Computed values

PET-OMAD-S (machine-learned potential) run on CsLaS2 (space group R-3m, no. 166) (remark: without LO-TO splitting) finished: highest zone-center phonon frequency = 221 cm⁻¹